Calculated properties

PET-OMAD-S (machine-learned potential) run on NbPbS₂ (#194) finished: formation energy = -1.0 eV/atom
r²SCAN run on ordered InP₀.₃₇₅As₀.₆₂₅ (#38), Amm2 ordering, 42% unlike pairs finished: formation energy = -0.4 eV/atom
GGA-PBE run on Si₃Sb₄ (#176) finished: formation energy = 0.4 eV/atom
PET-MAD-S 1.6 (machine-learned potential) run on SbGaSe₂Te (#160) (remark: doubtful: it includes the strain energy of another functional's geometry) finished: formation energy = -0.3 eV/atom
r²SCAN+D3(BJ) run on Bi₂SeTe₂ (#8) finished: formation energy = -0.2 eV/atom [experiment: Bi2SeTe2 (R-3m): formation enthalpy -112 kJ/mol]
PET-OMat-S (machine-learned potential) run on Al8As7Sb (Pm) finished: formation energy = -0.4 eV/atom
PBE+U run on Sr₂Fe₂F₉ (#4) finished: formation energy = -3.4 eV/atom
PBE+U run on Sr4MoMn3O12 (P4/mmm) finished: formation energy = -2.6 eV/atom
GGA-PBEsol run on ordered Ta₀.₅Nb₀.₅N (#44) finished: formation energy = -1.3 eV/atom
revTPSS run on ordered Mg₀.₅Cd₀.₅S (#123) (remark: doubtful: it includes the strain energy of another functional's geometry) finished: formation energy = -1.0 eV/atom
PBE+D3(BJ) run on Al₆N₅P (#156) finished: formation energy = -1.2 eV/atom
r²SCAN run on Hg8WSSe6 (P3m1) (remark: doubtful: it includes the strain energy of another functional's geometry) finished: formation energy = 0.2 eV/atom
GGA-PBEsol run on ordered SrHf₀.₅Ti₀.₅O₃ (#12) finished: formation energy = -3.4 eV/atom
PET-OMAD-S (machine-learned potential) run on ordered Mo₀.₅W₀.₅STe, sheet finished: formation energy = -0.5 eV/atom
MACE-MPA-0 (machine-learned potential) run on cubic strontium titanate, relaxed from Pmmm finished: formation energy = -3.3 eV/atom [experiment: formation enthalpy -398.9 kcal/mol]
PET-OMAD-S (machine-learned potential) run on HfZr₂C₂N (#156) finished: formation energy = -1.4 eV/atom